Calculated properties

DD-RSH-CAM gives interstitial Al in 2H-MoTe2 (space group P63/mmc) (remark: this charge state isn't settled) a shortest Al–Mo separation, defect charge 0 of 2.40 Å and a shortest Al–Mo separation, defect charge -1 of 2.40 Å.